Computed values

Q: What does r2SCAN give for an O atom (bonded to 3 In and 1 Zn; 2.96 Å from the defect) at an O vacancy holding two H (charge +2; as one H on metal and a hydroxyl; the missing O was bonded to 2 In and 1 Ga; nearest metals Ga at 1.8 Å, In at 2.4 Å, Zn at 2.9 Å, In at 3.0 Å and In at 3.7 Å) in a-InGaZnO4 cooled at a rate of 270 × 10¹² K/s (remark: such values missed their lab check; a learned potential made the glass)?
A: The quadrupole coupling C_Q of ¹⁷O is 2.28 MHz and the field-gradient asymmetry η is 0.64.